W in Im-3m, dilute Pb solute / r²SCAN / enthalpy of solution of Pb substituting for W 3.54 eV / heat of solution of lead on the tungsten sublattice at the solubility limit 3.54 eV / misfit volume of substitutional lead on the tungsten sublattice 5.7 Å^3